Calculated properties

Crystal & Symmetry & Functional & Volume [Å³/atom] \\
\hline
BaSrScTaO6 & I-4 & HSE & 13.5 \\
CuNb3Se6 & P6322 & r2SCAN+rVV10 & 20.0 \\
zinc thorium nitride (Zn$_4$ThN$_4$) & P$\bar{3}$m1, #164 & HSE & 13.7 \\
niobium nickel germanide (NbNiGe) & Pnma, #62 & r²SCAN & 14.1 \\
uranium osmium carbide (U$_2$OsC$_3$) & Immm, #71 & r²SCAN & 13.7 \\
Li2LaCu4 & I4/mmm & r²SCAN & 16.0 \\
Li$_3$Ho$_2$Bi$_3$ intermetallic & R$\bar{3}$m, #166 & GGA-PBE & 24.8 \\
hafnium tantalum carbide (HfTa$_4$C$_5$) & C2/m, #12 & r²SCAN & 11.3 \\